DFT results

## LaGaO2S in P4mm, no. 99
SevenNet-l3i5+D3(BJ) (machine-learned potential) results
stiffness matrix element C44: 32.74 GPa
Poisson's ratio ν_H in the Hill approximation: 0.304
longitudinal sound velocity v_l (polycrystalline): 5.241 km s⁻¹
polycrystalline transverse sound velocity: 2.782 km s⁻¹
Θ_D (elastic): 362.1 K

## Al3As2Sb in P31m, no. 157
PET-OMat-S (machine-learned potential) results
stiffness matrix element C44: 29.13 GPa
Poisson's ratio ν_H in the Hill approximation: 0.258
Vickers hardness (empirical model): 5.229 GPa
longitudinal sound velocity v_l (polycrystalline): 5.280 km s⁻¹
polycrystalline transverse sound velocity: 3.017 km s⁻¹
Θ_D (elastic): 338.4 K

## YScSi in P4/nmm, no. 129
MACE-MPA-0 (machine-learned potential) results
stiffness matrix element C44: 44.14 GPa
Poisson's ratio ν_H in the Hill approximation: 0.224
longitudinal sound velocity v_l (polycrystalline): 5.745 km s⁻¹
polycrystalline transverse sound velocity: 3.426 km s⁻¹
Θ_D (elastic): 398.6 K

## BeHgSn2As4 in I-42m, no. 121
MACE-MPA-0 (machine-learned potential) results
stiffness matrix element C44: 29.01 GPa
Poisson's ratio ν_H in the Hill approximation: 0.341
longitudinal sound velocity v_l (polycrystalline): 3.715 km s⁻¹
polycrystalline transverse sound velocity: 1.826 km s⁻¹
Θ_D (elastic): 206.6 K

## K4OBrI in I4mm, no. 107
MACE-MPA-0 (machine-learned potential) results
stiffness matrix element C44: 3.87 GPa
Poisson's ratio ν_H in the Hill approximation: 0.298
longitudinal sound velocity v_l (polycrystalline): 2.968 km s⁻¹
polycrystalline transverse sound velocity: 1.591 km s⁻¹
Θ_D (elastic): 163.1 K

## InAl5As4Sb2 in P3m1, no. 156
GGA-PBEsol results
stiffness matrix element C44: 24.45 GPa
Poisson's ratio ν_H in the Hill approximation: 0.292
Vickers hardness (empirical model): 4.388 GPa
longitudinal sound velocity v_l (polycrystalline): 4.812 km s⁻¹
polycrystalline transverse sound velocity: 2.606 km s⁻¹
Θ_D (elastic): 293.6 K

## SrZnPdGe2 in I-4m2
PET-MAD-S 1.6 (machine-learned potential) results
stiffness matrix element C44: 37.85 GPa
Poisson's ratio ν_H in the Hill approximation: 0.297
longitudinal sound velocity v_l (polycrystalline): 4.229 km s⁻¹
polycrystalline transverse sound velocity: 2.274 km s⁻¹
Θ_D (elastic): 280.1 K

## ordered GeS0.25Te0.75 in R-3m, no. 166
GGA-PBEsol results
stiffness matrix element C44: 68.07 GPa
Poisson's ratio ν_H in the Hill approximation: 0.193
longitudinal sound velocity v_l (polycrystalline): 4.438 km s⁻¹
polycrystalline transverse sound velocity: 2.738 km s⁻¹
Θ_D (elastic): 312.2 K

## ScHfN2 in P63/mmc
MACE-MPA-0 (machine-learned potential) results
stiffness matrix element C44: 112.1 GPa
Poisson's ratio ν_H in the Hill approximation: 0.222
longitudinal sound velocity v_l (polycrystalline): 6.819 km s⁻¹
polycrystalline transverse sound velocity: 4.076 km s⁻¹
Θ_D (elastic): 592.1 K

## CaAg2Ga3 in P6/mmm, no. 191
PET-MAD-S 1.6 (machine-learned potential) results
stiffness matrix element C44: 24.71 GPa
Poisson's ratio ν_H in the Hill approximation: 0.309
longitudinal sound velocity v_l (polycrystalline): 4.035 km s⁻¹
polycrystalline transverse sound velocity: 2.121 km s⁻¹
Θ_D (elastic): 263.6 K

## CsBrCl2 in R-3m, no. 166
PET-MAD-S 1.6 (machine-learned potential) results
stiffness matrix element C44: 4.39 GPa
Poisson's ratio ν_H in the Hill approximation: 0.271
longitudinal sound velocity v_l (polycrystalline): 2.439 km s⁻¹
polycrystalline transverse sound velocity: 1.368 km s⁻¹
Θ_D (elastic): 140.6 K

## CoCuAl4 in R-3m, no. 166
MACE-MPA-0 (machine-learned potential) results
stiffness matrix element C44: 36.64 GPa
Poisson's ratio ν_H in the Hill approximation: 0.312
longitudinal sound velocity v_l (polycrystalline): 6.114 km s⁻¹
polycrystalline transverse sound velocity: 3.196 km s⁻¹
Θ_D (elastic): 426.9 K

## Mg2WCu3 in P4/mmm, no. 123
MACE-MPA-0 (machine-learned potential) results
stiffness matrix element C44: 77.53 GPa
Poisson's ratio ν_H in the Hill approximation: 0.323
longitudinal sound velocity v_l (polycrystalline): 4.665 km s⁻¹
polycrystalline transverse sound velocity: 2.385 km s⁻¹
Θ_D (elastic): 325.3 K

## tetragonal LaVO4 in I41/amd, no. 141
PET-OMAD-S (machine-learned potential) results
stiffness matrix element C44: 20.08 GPa
largest normal-mode wavenumber at the simulation cell's Brillouin-zone center: 842.3 cm-1
Poisson's ratio ν_H in the Hill approximation: 0.286
longitudinal sound velocity v_l (polycrystalline): 4.696 km s⁻¹
polycrystalline transverse sound velocity: 2.571 km s⁻¹
Θ_D (elastic): 342.6 K

## CdHgZn5Se7 in R3m, no. 160
MACE-MPA-0+D3(BJ) (machine-learned potential) results
stiffness matrix element C44: 15.89 GPa
Poisson's ratio ν_H in the Hill approximation: 0.348
longitudinal sound velocity v_l (polycrystalline): 3.812 km s⁻¹
polycrystalline transverse sound velocity: 1.842 km s⁻¹
Θ_D (elastic): 212.2 K

## GaAlNP in R3m
MACE-MPA-0 (machine-learned potential) results
stiffness matrix element C44: 39.66 GPa
Poisson's ratio ν_H in the Hill approximation: 0.291
Vickers hardness (empirical model): 6.469 GPa
longitudinal sound velocity v_l (polycrystalline): 6.272 km s⁻¹
polycrystalline transverse sound velocity: 3.402 km s⁻¹
Θ_D (elastic): 449.5 K